| Crystal | Space group | Method | Electronic density of states near the Fermi level (within about 0.2 eV) [states/eV per atom] |
|---|---|---|---|
| BaNi2GeIn | I4mm | WC | 0.570 |